DFT results

- defect complex of an oxygen vacancy and an added hydrogen atom near the a-HfO2/a-Al2O3 heterointerface, 0.1 Å into the a-Al2O3 from interface 1: HSE06 (remark: one site in one model; the passivant doesn't stay bonded at the defect; its depth differs with its charge; this method missed its lab check) transition level above valence band of amorphous HfO2 (+3/+1) 3.49 eV
- regular Si atom (as a self-trapping site) near the interface of amorphous HfO2 on amorphous SiO2, at a depth of 2.2 Å in amorphous SiO2 from interface 1, 4-fold coordinated by O: HSE06 (remark: one site in one model; one charge is only metastable; this method missed its lab check) transition level above valence band of amorphous HfO2 (0/-1) 5.77 eV, transition level below conduction band of amorphous HfO2 (0/-1) -0.22 eV, transition level above valence band of amorphous SiO2 (0/-1) 6.58 eV, transition level below conduction band of amorphous SiO2 (0/-1) 0.89 eV